Computed values

[DFT (r2SCAN)] a Ga dangling bond (backed by three N) with added H near the interface of Si3N4 on the polar faces of Al0.25Ga0.75N, 0.6 Å into the Al0.25Ga0.75N from interface 1, the metal face, (0001), of Al0.25Ga0.75N against Si3N4 (remark: one site in one model; this method missed its lab check): Ga-H bond length (charge state 0) = 1.605 Å, harmonic Ga-H stretch wavenumber (charge state 0) = 1693 cm-1, anharmonic Ga-H stretch wavenumber (charge state 0) = 1630 cm-1, harmonic Ga-D stretch wavenumber (charge state 0) = 1206 cm-1, anharmonic Ga-D stretch wavenumber (charge state 0) = 1174 cm-1